Computed values

compound	space group	case	functional	remark	result
tetragonal NdNi2GeSb	P4/nmm	-	DFT-PBEsol	-	lattice constant a 4.212 Å; lattice constant c 9.880 Å; density 8.640 g/cm³; mean distance to the nearest neighbour 2.580 Å; mean distance from Nd to its 17 nearest neighbours 3.250 Å
MgCdHg4S6	Cm	-	DFT (LDA)	-	electron effective mass 0.06 electron masses
Cs2NiH4	I4/mmm	(100) surface, 9.1 Å film	MS0	-	electron affinity 1.5 eV
Y6GeTe3Se2	C2/m	(010) surface, 12.4 Å film	WC	-	density of states within about 0.2 eV of the Fermi level 0.561 states/eV per atom
CuAu-type copper indium disulfide	-	point defect Ti<sub>In</sub>, substituted fraction x = 1/8	DFT (LDA)	doubtful: it includes the strain energy of another functional's geometry	substitution energy -1.0 eV
(100)-oriented V<sub>7</sub>Mo<sub>2</sub> surface	C2/m	slab thickness = 9.0 Å	hybrid DFT (HSE06)	-	work function 3.8 eV
SrZn<sub>2</sub>AlSi	I4mm	-	DFT-PBEsol	-	elastic constant C33 133.3 GPa; elastic constant C44 57.69 GPa; Poisson's ratio (Hill average) 0.203; longitudinal speed of sound in a polycrystal 5.275 km/s; transverse speed of sound in a polycrystal 3.219 km/s; elastic Debye temperature 394.7 K
(010)-oriented LuHOSe surface	P2<sub>1</sub>/m	slab thickness = 7.8 Å	hybrid DFT (HSE06)	-	distance between the film's outermost nuclei 7.520 Å; shortest distance between two atoms 0.962 Å
(110)-oriented VW<sub>2</sub>Cr<sub>3</sub> surface	P4/mmm	slab thickness = 8.4 Å	vdW-DF-cx	-	calculated band gap 0.0 eV
K<sub>3</sub>NiO<sub>2</sub>	P4<sub>2</sub>/mnm	-	PBE0	-	calculated widest gap near the Fermi level 3.442 eV; calculated gap between filled and empty levels 3.442 eV; largest spin moment on one atom 0.933 μB
CsKIn<sub>2</sub>Pb<sub>2</sub>	P4mm	point defect Cs<sub>i</sub><sup>0</sup>, pure-element reservoirs, 24-atom supercell	DFT (r2SCAN)	doubtful	formation energy 0.8 eV
YIrPtSi<sub>2</sub>	P4/nmm	-	DFT-PBEsol	-	lowest optical phonon at the zone centre (negative if imaginary) 70.08 cm⁻¹